DFT results

Compound	Space group	System	measured	Functional	Remark	Work function φ [eV]
MgY4Te5	I4/m, No. 87	(001)-oriented surface, 9.1 Å slab	-	r2SCAN	-	2.8
ZrCoZn	P-62m, No. 189	(10-10)-oriented surface, 17.6 Å slab	-	rVV10	-	4.0
CrSi2-type TaGe2	-	(11-20)-oriented surface, 4.1 Å slab	-	r2SCAN	-	4.6
MgAg3ZnGa	P21/m, No. 11	(001)-oriented surface, 8.9 Å slab	-	rMS-RPBEl	doubtful	3.9
Zr2Co2Al	Immm, No. 71	(100)-oriented surface, 4.0 Å slab	-	PBEsol	-	4.2
Rh	R-3m	(0001) surface, 13.1 Å film	Rh (Fm-3m): work function 4.98 eV (thermionic emission)	rMS-RPBEl	-	4.9
Hf2O	-	(001) surface slab, thickness ~8 Å, Zr replacing the outermost Hf atoms	-	r2SCAN	-	3.2
BaPdGe3	-	(100) surface slab, thickness: approx. 9 Å	-	BLYP	-	3.4
NbWMo2	Immm	(100) surface, 9.5 Å film	-	optB86b-vdW	-	4.3
Y3PdAg2	P-3m1, No. 164	(11-20)-oriented surface, 10.0 Å slab	-	r2SCAN+SOC	-	3.3
Mn2Co3Al	Cmmm, No. 65	(010)-oriented surface, 11.9 Å slab	-	HSE06	doubtful	4.2
Co3PdNi2	P3m1, No. 156	(11-20)-oriented surface, 5.1 Å slab	-	HSE06	-	4.2
AuGa	Pnma, No. 62	(100)-oriented surface, 9.1 Å slab	-	PBEsol+D3	-	4.4
Sc2Co2Zn	Immm, No. 71	(100)-oriented surface, 7.9 Å slab	-	MGGAC	-	4.0
Mn2NiAl3	P4/mmm, No. 123	(110)-oriented surface, 7.8 Å slab	-	WC	-	4.4
Pd4Cu3Ga2	P-3m1, No. 164	(10-10)-oriented surface, 7.2 Å slab	-	r2SCAN	-	4.5
inverse Heusler Mn2FeAl	F-43m	(110) surface, 8.0 Å film	-	PBEsol	doubtful	5.0
ZrCo2Ni4	-	(101) surface slab, ~11 Å thick, indexed on the ordered crystal's axes, outermost Ni replaced by Pd	-	r2SCAN	-	4.7
PdCuIn4	I422	(100) surface, 13.2 Å film	-	r2SCAN	-	4.2
Ag8Ge	I4/mmm, No. 139	(100)-oriented surface, 8.6 Å slab	-	r2SCAN	-	4.2
Ti2Nb5Mo	I4/mmm, No. 139	(100)-oriented surface, 6.8 Å slab	-	PBEsol	-	4.7
NbCo4Al5	P4/mmm	(110) surface, 6.0 Å film	-	r2SCAN	-	4.7
BaRhPt2Ga4	R-3m	(10-10) surface, 4.9 Å film	-	HISS	-	4.1
HfGe	Fm-3m, No. 225	(001)-oriented surface, 10.7 Å slab	-	r2SCAN+SOC	doubtful	4.4
V5Ge	Cmmm, No. 65	(010)-oriented surface, 6.1 Å slab	-	HSE06	-	4.9
Cu2Ru3O8	C2/m, No. 12	(100)-oriented surface, 14.1 Å slab	-	PBEsol	doubtful	5.4
V3Mn2Co	P4/mmm, No. 123	(110)-oriented surface, 8.1 Å slab	-	PBEsol	-	4.8
HfNb2CN2	I4mm	(100) surface, 9.4 Å film	-	r2SCAN	-	3.5
Pt2Sn3	R-3c	(10-11) surface, 8.3 Å film	-	HSE06	-	4.4
Cr8Ru	I4/mmm, No. 139	(110)-oriented surface, 12.1 Å slab	-	r2SCAN	-	5.0
IrNi3Se8	P-3m1, No. 164	isolated sheet, 1L nanosheet	-	rVV10	-	5.4
U2PN2	P-3m1, No. 164	(11-20)-oriented surface, 7.5 Å slab	-	LDA	-	3.2